an antiparallel bilayer of boron phosphide on MoS2 in AbA Ac stacking, sites lettered from the bottom, anions in capitals, strained to a common lattice / r²SCAN+rVV10 (remark: not checked against measurements) / energy relative to AbA Ba stacking 25.59 meV per unit cell / vertical distance between the nearest atomic planes of adjacent layers 3.747 Å / Δφ (electrostatic potential in vacuum, above minus below) 124.7 mV